FeC6Sn2N6 [P-3, #147] / TM / theoretical lowest direct band-gap energy E_dir 3.577 eV